Computed values

ZnHfRuO6 (space group P-31c); r²SCAN; total magnetic moment per atom 0.22 μ_B/atom
BiPd2S6Zr (space group P-1); r²SCAN+rVV10; atomic volume 23.0 Å³/atom
As3CoCuMgZn2 (space group P-3m1); r²SCAN+rVV10; atomic volume 17.8 Å³/atom
Fe10LuV2 (space group Immm); r²SCAN; total magnetic moment per atom 1.52 μ_B/atom; vs experimental value: Fe10LuV2 (ThMn12 type, I4/mmm): saturation moment per atom = 1.192 μB (4.2 K)
ordered Ge0.5Si0.5 (space group R-3m); AFQMC on cohesion (against r²SCAN+rVV10); auxiliary-field quantum Monte Carlo correction to the cohesive energy -0.04 eV atom⁻¹
BNa5O4 (space group I222); r²SCAN; G 39 GPa; elastic modulus 98 GPa
Fe8SbSn3Ti4 (space group Pm-3m); r²SCAN; formation enthalpy -0.13 eV atom⁻¹
Ag3Ni2O6 (space group P6_3/mcm), (11-22)-oriented surface; r²SCAN (remark: perhaps lowered by a distortion); specific surface energy 0.67 J m-2